Simulation summary

Within perturbation theory (r2SCAN), Ag3 Cu1 Si2 Te6 (P1) (temperature: 300, bands: hse06, carriers: holes, doping: 19) is found to have a high-frequency dielectric constant used as input to AMSET of 11.9.